Calculated properties

Compound, Space group, Case, Method, Remark, Result
Ge1 Rh1 Ru1 Ta1, I-4m2, "(100)-oriented surface, 8.0 Å slab", hybrid DFT (HSE06), -, calculated band gap 0.00 eV
Cu4 Mn1 Se4, I-42m, "(001)-oriented surface, 22.2 Å slab", hybrid DFT (HSE06), -, net moment 0.34 μB per atom
Al1 Ga1 S1 Se1 Te1, P1, -, MS2, doubtful: it includes the strain energy of another functional's geometry, energy of formation -0.69 eV per atom
Zr2N2O, I4/mmm, "(100) surface, 6.0 Å film", HISS, -, ionization potential 5.60 eV
Cs2 Se2 Sn1 Te2 Zn1, C2, -, hybrid DFT (HSE06), -, density 4.879 g/cm³; mean distance to the nearest neighbour 2.858 Å; lattice constant a 11.55 Å; lattice constant b 9.003 Å; lattice constant c 7.172 Å; β of the conventional cell 128.0 °
HfCoAl2, Cmcm, "(001) surface, 9.9 Å film", MACE-MPA-0 (machine-learned potential), -, surface energy 2.09 J/m²
rock-salt SnSe, Fm-3m, "P substituting for Sn, 1 in 16", hybrid DFT (HSE06), doubtful: it includes the strain energy of another functional's geometry, substitution energy 1.89 eV
Ba2Ca7, P-31m, "(10-10) surface, 11.9 Å film", DFT (r2SCAN), -, work function 2.53 eV